DFT results

| compound | space group | method | result |
|---|---|---|---|
| TlMnTeO6 | P312 | HSE | theoretical band gap 0.00 eV |
| BiCd2AlO6 | P21/c | HSE | theoretical least direct gap 2.07 eV |